the gas-phase ligand exchange WO2Cl2 + Si2H6 → WH(O)2Cl + SiH3SiH2Cl / ωB97X-D3(BJ) / W-H distance (new bond in the first product): 1.72 Å / W-H Mayer bond order (new bond in the first product): 0.97 / Hirshfeld charge on the W in the first product: 0.77 e / Si-Cl distance (new bond in the second product): 2.06 Å / Si-Cl Mayer bond order (new bond in the second product): 1.11 / Hirshfeld charge on the Si at the reaction site in the second product: 0.25 e